First-principles data

According to PBE, MgCuO₂ (magnesium copper oxide) in Amm2, orthorhombic has a formation energy per atom of -1.60 eV/atom.